First-principles data

Compound	System	Theory	Remark	¹⁷O quadrupole coupling constant (C_Q) [MHz]
InGaZnO₄ (amorphous, quench rate = 3 K/ps)	O atom (bonded to 3 In at 2.05 to 2.20 Å), pristine structure from quench run 3	HSE06 on r2SCAN geometries	such values missed their lab check; a learned potential made the glass	3.59